| Compound | Symmetry | Functional | Result |
|---|---|---|---|
| Y2MoRu3 | #166 | r2SCAN meta-GGA | resistivity times mean free path along worst axis 13.1 ×10⁻¹⁶ Ω m²; spin polarisation of current 14 % |
| Ti2WSn | #123 | r2SCAN meta-GGA | resistivity times mean free path along worst axis 18.1 ×10⁻¹⁶ Ω m² |